Calculated properties

Formula, Space group, System, Theory, Remark, Result
ZrHf2S2Se4, C2, -, rVV10, without LO-TO splitting, top optical phonon 290 cm⁻¹
potassium indium sulfide KInS, P21/m, ε_biax = +2% in the (001) plane, DFT (PBEsol), without LO-TO splitting, top optical phonon 223 cm⁻¹
Sr-Cu-Au-Bi compound Sr6Cu2AuBi3, Immm, -, rev-vdW-DF2, -, energy of formation -0.62 eV per atom
Mo-Co compound MoCo, P4/mmm, -, DFT (r2SCAN), without LO-TO splitting, top optical phonon 239 cm⁻¹
Ba-Pd-Cu-Ga compound BaPdCuGa, R3m, ε_biax = -3% in the (0001) plane, PET-OMAD-S (machine-learned potential), -, "energy relative to the unstrained cell 16.30 meV/atom; mean in-plane stress, positive in tension -3.801 GPa"
V-Pd compound V3Pd2, I4/mmm, -, DFT (PBEsol), without LO-TO splitting, top optical phonon 327 cm⁻¹
La2Se2Po, C2/m, -, PET-MAD-S 1.6+D3(BJ) (machine-learned potential), -, volume 32.6 Å³ per atom
LiYRhP, F-43m, -, DFT (PBEsol), -, mean electron mass 0.37 electron masses
Hf2PtS5Se, P3m1, -, PET-MAD-S 1.6+D3(BJ) (machine-learned potential), without LO-TO splitting, top optical phonon 338 cm⁻¹
strontium manganese oxide Sr2MnO3, Immm, -, hybrid DFT (HSE06), -, energy of formation -2.42 eV per atom
titanium niobium selenide TiNbSe4, P-3m1, -, rVV10, -, elastic constant C33 50.16 GPa; elastic constant C44 14.27 GPa; Poisson's ratio (Hill average) 0.249
CdZn5SSe5, Pm, -, DFT (r2SCAN), -, static permittivity 9.5
Ta2Nb2GeSi, P4mm, -, SevenNet-0 (machine-learned potential), -, volume 17.1 Å³ per atom
HgMg3SeTe3, P3m1, -, hybrid DFT (HSE06), -, calculated smallest direct gap 1.404 eV; hole mass (harmonic mean over directions) 0.283 m_e
Ti3Se2S4, C2/m, under an applied pressure of 4 GPa, HISS, doubtful, calculated smallest direct gap 1.062 eV
Pd2AuSn2, P3m1, -, r²SCAN-L, -, volume 20.1 Å³ per atom